First-principles data

Compound; Symmetry; Functional; Energy of formation [eV per atom]
Au3 K1 Te2; C2/m; DFT (r2SCAN); -0.3
Ge1 P2; Pmc21; r2SCAN+rVV10; 0.0